[transition-state theory on HSE06-D3(BJ)//r2SCAN+rVV10 (no better than guessing on published processes)] Si(100)-(2×1), with one H on each dimer atom versus amorphous SiO2 with 4.1 OH per nm², initial uptake of MoCl5 after the inhibitor (dimethylamino)trimethylsilane (100 Pa; a full layer wherever it stays), precursor at 10 Pa (remark: r2SCAN+rVV10 missed its lab check on sticking probabilities; first steps on ideal surfaces, not a film's selectivity; one patch of a glass that a learned potential made; the slab has a lower form; this approach missed its lab check on selectivity): log10 of the uptake rate on H-terminated Si over that on SiO2 (250 °C) = 13.7